Simulation summary

[r²SCAN+U] CoNiMgO4 (Imma): Drude plasma energy ħΩ_p = 0.47 eV, v_F,rms = 1.15 ×10⁵ m/s, electrical resistivity times electron MFP = 271 ×10⁻¹⁶ Ω m², smallest principal plasma frequency = 0.43 eV, plasma frequency along the direction where it is highest = 0.52 eV, ρλ product along the best axis = 214 ×10⁻¹⁶ Ω m²
[r²SCAN] CaZrIr2 (P4/mmm): ε′(633 nm) = -5.2, imaginary part of the dielectric function at 633 nm = 14
[HSE06] UBaRbS4 (I4mm): calculated band gap = 2.14 eV
[r²SCAN] IrMg3Y4 (P4/mmm): DOS(E_F) (with SOC) = 0.80 per eV per atom, cohesive energy including spin-orbit coupling = 3.78 eV/atom
[r²SCAN+U+rVV10] humboldtine (FeC2O4·2H2O): T_MF = 15 K, paramagnetic Curie–Weiss temperature = -15 K
[r²SCAN] Y7Ge3N2 (Cmmm): wavelength of the reflectance dip = 580 nm, R_min at the reflectivity dip = 38 %
[r²SCAN+rVV10] KTl2Sb (Cmcm): calculated E_g (with SOC) = 0.00 eV
[r²SCAN] Al9Ir3Sc2 (Cmcm): average interband ε₂ between 800 and 2500 nm = 18
[HSE06] MgCa2PN (P4/mmm): calculated minimum direct band gap = 0.33 eV, calculated E_g (with SOC) = 0.33 eV, calculated smallest direct gap including spin–orbit coupling (SOC) = 0.33 eV
[r²SCAN] Zn2Au6Cu3 (P-1): average QTAIM charge of Cu = 0.28 e, average QTAIM charge of Au = -0.34 e, average QTAIM charge of Zn = 0.61 e
[HSE06] C8H6Br4 (P-1): calculated minimum direct band gap = 4.06 eV, calculated E_g (with SOC) = 3.87 eV
[HSE06] LiCr(PO4)F (P-1): calculated minimum direct band gap = 4.25 eV
[r²SCAN] RuW2Ta3 (P4/mmm): imaginary dielectric function ε_2 (interband only) at 3 eV = 18, imaginary dielectric function ε_2 (interband only) at 5 eV = 17
[r²SCAN+rVV10] LaBaSe2 (P63/mmc): V/N = 31.4 Å³ per atom
[r²SCAN] CuSc2InS4 (Cmcm): formation energy = -1.47 eV/atom
[r²SCAN] Ag3TeS (P-1): maximum ρλ over the transport axes = 367 ×10⁻¹⁶ Ω m²